Simulation summary

LDA gives the (0001) face of Mo3InTe3 in P6_3/m, hexagonal (4.6 Å thick) a computed VBM–CBM gap of 0.0 eV. When bulk Mo3InTe3 (P63/m) is measured, the band gap is 0 eV (a metal, no gap).
r2SCAN predicts that Sc3InGaN5 in Cm, monoclinic has a computed VBM–CBM gap of 1.9 eV.
HSE06 gives Y2In2Ga3AlN8 in Pm, monoclinic a computed VBM–CBM gap of 1.9 eV.
r²SCAN+D4 predicts that a two-dimensional structure of Sb2Se3 in Pnma, orthorhombic (layer count 1) has a computed VBM–CBM gap of 1.0 eV. Measurements on bulk Sb2Se3 (Pnma) find a band gap of 1.18 eV (298 K).